| crystal | symmetry | method | result |
|---|---|---|---|
| rhombohedral W₂Mo₅ | R3̄m | r2SCAN | ρ_ph(300 K) along the best-conducting direction (r2SCAN) 5.99 μΩ cm |
| BaPd2SnAs | I4/mmm | r2SCAN | ρ_ph(300 K) along the best-conducting direction (r2SCAN) 19.17 μΩ cm |
| orthorhombic Ti₅GeSi₂ | Cmcm | r2SCAN | ρ_ph(300 K) along the best-conducting direction (r2SCAN) 34.38 μΩ cm; ratio of the largest to the smallest principal resistivity calculated with r2SCAN 2.12; r2SCAN electron-phonon resistivity at 77 K in the Ziman approximation 5.73 μΩ cm; phonon-limited temperature coefficient of resistivity α (300 K) 0.388 % per K; Drude relaxation time at 300 K (r2SCAN) 15.4 fs; plasma energy ħω_p (r2SCAN) 2.49 eV |
| rhombohedral Zr₈O₃N₄ | R3̄m | r2SCAN | ρ_ph(300 K) along the best-conducting direction (r2SCAN) 58.38 μΩ cm; ratio of the largest to the smallest principal resistivity calculated with r2SCAN 1.65; r2SCAN electron-phonon resistivity at 77 K in the Ziman approximation 9.18 μΩ cm; phonon-limited temperature coefficient of resistivity α (300 K) 0.388 % per K; Drude relaxation time at 300 K (r2SCAN) 4.4 fs; plasma energy ħω_p (r2SCAN) 4.08 eV |
| orthorhombic V₂B₃ | Cmcm | r2SCAN | ρ_ph(300 K) along the best-conducting direction (r2SCAN) 10.66 μΩ cm |
| orthorhombic PmHg₂Te | Cmcm | r2SCAN | ρ_ph(300 K) along the best-conducting direction (r2SCAN) 41.98 μΩ cm; ratio of the largest to the smallest principal resistivity calculated with r2SCAN 4.06; r2SCAN electron-phonon resistivity at 77 K in the Ziman approximation 13.54 μΩ cm; temperature coefficient of resistivity (TCR) due to electron-phonon scattering at 300 K, calculated with r2SCAN 0.338 % per K; Drude relaxation time at 300 K (r2SCAN) 5.5 fs; plasma energy ħω_p (r2SCAN) 3.95 eV |
| orthorhombic Hf₄ZnN₂ | Cmcm | r2SCAN | ρ_ph(300 K) along the best-conducting direction (r2SCAN) 18.12 μΩ cm; ratio of the largest to the smallest principal resistivity calculated with r2SCAN 2.15; r2SCAN electron-phonon resistivity at 77 K in the Ziman approximation 3.97 μΩ cm; temperature coefficient of resistivity (TCR) due to electron-phonon scattering at 300 K, calculated with r2SCAN 0.389 % per K; Drude relaxation time at 300 K (r2SCAN) 13.8 fs; plasma energy ħω_p (r2SCAN) 3.61 eV |
| orthorhombic HfTi₃N₄ | Cmmm | r2SCAN | ρ_ph(300 K) along the best-conducting direction (r2SCAN) 22.18 μΩ cm |
| hexagonal Ti₂Pd₃Pt₃ | P6₃/mmc | r2SCAN | ρ_ph(300 K) along the best-conducting direction (r2SCAN) 17.02 μΩ cm |
| gamma-MoC | P-6m2 | r2SCAN | ρ_ph(300 K) along the best-conducting direction (r2SCAN) 7.80 μΩ cm; ratio of the largest to the smallest principal resistivity calculated with r2SCAN 1.30; r2SCAN electron-phonon resistivity at 77 K in the Ziman approximation 0.33 μΩ cm; temperature coefficient of resistivity (TCR) due to electron-phonon scattering at 300 K, calculated with r2SCAN 0.542 % per K; Drude relaxation time at 300 K (r2SCAN) 33.3 fs; plasma energy ħω_p (r2SCAN) 4.17 eV |
| tetragonal YHf₄N₄ | I4/m | r2SCAN | ρ_ph(300 K) along the best-conducting direction (r2SCAN) 23.19 μΩ cm; ratio of the largest to the smallest principal resistivity calculated with r2SCAN 1.23; r2SCAN electron-phonon resistivity at 77 K in the Ziman approximation 2.94 μΩ cm; temperature coefficient of resistivity (TCR) due to electron-phonon scattering at 300 K, calculated with r2SCAN 0.432 % per K; Drude relaxation time at 300 K (r2SCAN) 10.1 fs; plasma energy ħω_p (r2SCAN) 4.28 eV |
| Sc4Se3S2 | C2/m | r2SCAN | ρ_ph(300 K) along the best-conducting direction (r2SCAN) 47.13 μΩ cm; ratio of the largest to the smallest principal resistivity calculated with r2SCAN 1.32; r2SCAN electron-phonon resistivity at 77 K in the Ziman approximation 7.16 μΩ cm; temperature coefficient of resistivity (TCR) due to electron-phonon scattering at 300 K, calculated with r2SCAN 0.371 % per K; Drude relaxation time at 300 K (r2SCAN) 9.4 fs; plasma energy ħω_p (r2SCAN) 3.17 eV |
| orthorhombic Y₃As₂Se | Immm | r2SCAN | ρ_ph(300 K) along the best-conducting direction (r2SCAN) 16.31 μΩ cm |
| HfNbC2 | R-3m | r2SCAN | ρ_ph(300 K) along the best-conducting direction (r2SCAN) 19.81 μΩ cm |
| rhombohedral Zr₈O₃N₂ | R3̄m | r2SCAN | ρ_ph(300 K) along the best-conducting direction (r2SCAN) 88.55 μΩ cm; ratio of the largest to the smallest principal resistivity calculated with r2SCAN 1.60; phonon-limited electrical resistivity at 77 K from the Ziman formula 16.46 μΩ cm; temperature coefficient of resistivity (TCR) due to electron-phonon scattering at 300 K, calculated with r2SCAN 0.386 % per K; Drude relaxation time at 300 K (r2SCAN) 7.8 fs; plasma energy ħω_p (r2SCAN) 2.31 eV |
| tetragonal SrHg₂In₂ | I4/mmm | r2SCAN | ρ_ph(300 K) along the best-conducting direction (r2SCAN) 18.44 μΩ cm |
| Sc4GaS2 | Cmcm | r2SCAN | ρ_ph(300 K) along the best-conducting direction (r2SCAN) 60.41 μΩ cm |
| cubic CaMgAl₄ | F4̄3m | r2SCAN | ρ_ph(300 K) along the best-conducting direction (r2SCAN) 11.70 μΩ cm; ratio of the largest to the smallest principal resistivity calculated with r2SCAN 1.00; r2SCAN electron-phonon resistivity at 77 K in the Ziman approximation 1.49 μΩ cm; temperature coefficient of resistivity (TCR) due to electron-phonon scattering at 300 K, calculated with r2SCAN 0.378 % per K; Drude relaxation time at 300 K (r2SCAN) 8.9 fs; plasma energy ħω_p (r2SCAN) 6.85 eV |
| trigonal V₂C | P3̄m1 | r2SCAN | ρ_ph(300 K) along the best-conducting direction (r2SCAN) 21.37 μΩ cm |
| Tb5Te6 | C2/m | r2SCAN | ρ_ph(300 K) along the best-conducting direction (r2SCAN) 35.33 μΩ cm |
| tetragonal TaCo₂Al₅ | I4/mmm | r2SCAN | ρ_ph(300 K) along the best-conducting direction (r2SCAN) 14.32 μΩ cm; ratio of the largest to the smallest principal resistivity calculated with r2SCAN 1.26; r2SCAN electron-phonon resistivity at 77 K in the Ziman approximation 1.52 μΩ cm; temperature coefficient of resistivity (TCR) due to electron-phonon scattering at 300 K, calculated with r2SCAN 0.410 % per K; Drude relaxation time at 300 K (r2SCAN) 88.6 fs; plasma energy ħω_p (r2SCAN) 1.82 eV |
| orthorhombic Th₆NiC₄ | Cmcm | r2SCAN | ρ_ph(300 K) along the best-conducting direction (r2SCAN) 76.63 μΩ cm |
| YAgBi2 | P4/nmm | r2SCAN | ρ_ph(300 K) along the best-conducting direction (r2SCAN) 17.17 μΩ cm |
| Zr4Zn2O | C2/m | r2SCAN | ρ_ph(300 K) along the best-conducting direction (r2SCAN) 49.44 μΩ cm |